Cu₂GaAlO₄ (R-3m, No. 166), nitrogen on the oxygen site (NO)
functional: the study of a defect (r²SCAN, against HSE06's band edges, with one trapped carrier's self-interaction removed)
defect's formation energy in mid-gap, under the growth that favours it: 2.91 eV

NiHf₃S₆ (P31m, No. 157), hydrogen interstitial (Hᵢ)
functional: the study of a defect (r²SCAN, against HSE06's band edges)
defect's formation energy in mid-gap, under the growth that favours it: 1.35 eV

MgBeSiC₂ (P3m1, No. 156), hydrogen interstitial (Hᵢ)
functional: the study of a defect (r²SCAN, against HSE06's band edges)
defect's formation energy in mid-gap, under the growth that favours it: 1.92 eV

MgCdZn₂Te₄ (I-4, No. 82), antimony on the tellurium site (SbTe)
functional: the study of a defect (r²SCAN+rVV10, against HSE06's band edges, with one trapped carrier's self-interaction removed)
defect's formation energy in mid-gap, under the growth that favours it: 0.59 eV